Simulation summary

compound	symmetry	system	theory	result
cubic K4ICl3	Pm-3m, No. 221	-	AM05	electron effective mass m* 0.43 m₀
tetragonal Hf-Zr-Ag compound HfZr4Ag	P4/mmm, No. 123	(110) face, 6.6 Å thick film	HISS	electronic density of states near the Fermi level (within about 0.2 eV) 1.042 states/eV per atom